HSE06 (partly with r²SCAN force constants) + T-matrix and Boltzmann transport predicts that a Pd substitutional on Si in 4H-SiC (4H, Si(h) site, charge state -1, 3 unpaired electrons, free-carrier scattering neglected, defect concentration 1×10²⁰ cm⁻³, directionally averaged) (remark: the same calculation in r2SCAN missed its lab check on dopants that give free carriers; the defect's scattering is probably a little low; leaves out scattering by the defect's spin or reorientation; from a small supercell, whose images affect the defect strongly) has a κ$_L$ at 200 K of 253 W/mK, a κ$_L$ at 400 K of 131 W/mK and a κ$_L$ at 600 K of 93.0 W/mK. PBEsol (partly with r²SCAN force constants) + T-matrix and Boltzmann transport gives a P substitutional on B in cubic BAs (charge q = 0, n$_{def}$ = 1×10²⁰ cm⁻³) (remark: the same calculation in r2SCAN missed its lab check; rough, as its electronic state depends on the k-points; the force constants are rough) a κ$_L$ at 200 K of 122 W/mK, a κ$_L$ at 400 K of 91.4 W/mK and a κ$_L$ at 600 K of 76.5 W/mK. PBEsol (partly with r²SCAN force constants) + T-matrix and Boltzmann transport predicts that V on Al's site in wurtzite AlN (P63mc) (neutral, 2 unpaired electrons, 1e20 defects/cm³, averaged over directions) (remark: the same calculation in r2SCAN missed its lab check; leaves out scattering by the defect's spin or reorientation) has a κ$_L$ at 200 K of 259 W/mK, a κ$_L$ at 400 K of 128 W/mK and a κ$_L$ at 600 K of 86.9 W/mK. r²SCAN + T-matrix and Boltzmann transport predicts that substitutional In in C (Fd$\bar{3}$m) (defect density 1e20 cm-3, +1 charge state, 2 unpaired spins, electron-phonon scattering not included) (remark: this method missed its lab check on dopants that give free carriers; leaves out scattering by the defect's spin or reorientation; rough, as its spin state depends on the k-points) has a κ$_L$ at 200 K of 503 W/mK, a κ$_L$ at 400 K of 340 W/mK and a κ$_L$ at 600 K of 323 W/mK. PBEsol (partly with r²SCAN force constants) + T-matrix and Boltzmann transport gives a Mn substitutional on Al in corundum (Al$_2$O$_3$) (charge state +1, 3 unpaired electrons, free-carrier scattering neglected, defect concentration 1 × 10²⁰ cm⁻³, directionally averaged) (remark: the same calculation in r2SCAN missed its lab check on dopants that give free carriers; the defect's scattering is probably a little low; leaves out scattering by the defect's spin or reorientation) a κ$_L$ at 200 K of 60.8 W/mK, a κ$_L$ at 400 K of 23.6 W/mK and a κ$_L$ at 600 K of 15.3 W/mK.